DFT results

Na3IrCl6 (P2_1/c); r2SCAN meta-GGA; mean Bader charge on sodium atoms 0.89 e; mean Bader charge on iridium atoms 1.07 e; mean Bader charge on chlorine atoms -0.62 e
Ca4NdO(BO3)3 (Cm); r²SCAN shifted to the HSE06 gap; RI at 589 nm (18° from the c axis) 1.72; index of refraction along b at a wavelength of 589 nm 1.73; refractive index at 589 nm in a direction 29° from the a axis 1.75
TaNb2W (F-43m); r2SCAN meta-GGA; cell volume per atom 17.4 A^3/atom
Ca2CuZn5 (Cmcm); r2SCAN meta-GGA; Fermi-level DOS projected onto Ca 3d orbitals (per eV per Ca atom) 0.61; Fermi-level DOS projected onto Cu 3d orbitals (per eV per Cu atom) 0.067; Fermi-level DOS projected onto Zn 3d orbitals (per eV per Zn atom) 0.006
La2AgAu3Zn4 (P-4m2); r2SCAN meta-GGA; electron occupation of the 5d subshell per gold atom 9.7; centre of gravity of the occupied Au 5d states with respect to the Fermi energy -4.95 eV; electron occupation of the 3d subshell per zinc atom 10; centre of gravity of the occupied Zn 3d states with respect to the Fermi energy -7.47 eV
Hf2Rh2Al (Immm); r2SCAN meta-GGA; ρλ product along the least favorable axis 25.0 ×10⁻¹⁶ Ω m²
Sc5PdIn4 (P4/mmm); r2SCAN meta-GGA; absorption cross section per unit volume of a small sphere in water from 400 to 700 nm 17 μm²/μm³; absorption cross section per unit volume of a small sphere in water from 700 to 1350 nm 7.3 μm²/μm³
Tl2PdCl6 (Fm-3m); r²SCAN+rVV10; m*_DOS (electrons) 1.3 m0; CB effective density of states at 300 K 3.5e+19 cm⁻³; splitting between the lowest and second-lowest conduction bands 0.87 eV; hole eff. mass 2.2 m0; valence-band density-of-states effective mass 12 m0; NV (300 K) 1e+21 cm⁻³
C13H9N3O2 (P2_1); r²SCAN+rVV10; m*_DOS (electrons) 11 m0; CB effective density of states at 300 K 9.3e+20 cm⁻³; splitting between the lowest and second-lowest conduction bands 0.00 eV; hole eff. mass 2.1 m0; valence-band density-of-states effective mass 2.0 m0; NV (300 K) 7.3e+19 cm⁻³
LiBa2AlS4 (P2_1/m); r²SCAN+rVV10; m*_DOS (electrons) 0.53 m0; CB effective density of states at 300 K 9.7e+18 cm⁻³; splitting between the lowest and second-lowest conduction bands 1.08 eV; hole eff. mass 0.96 m0; valence-band density-of-states effective mass 1.8 m0; NV (300 K) 6.3e+19 cm⁻³
Ba2BiTaS6 (C2/m); r²SCAN+rVV10; mean Bader charge on barium atoms 1.54 e; mean Bader charge on bismuth atoms 1.45 e; mean Bader charge on tantalum atoms 2.25 e; mean Bader charge on sulfur atoms -1.13 e
Ba2Cu5F14 (C2/c); HSE06 hybrid DFT; theoretical band gap 4.40 eV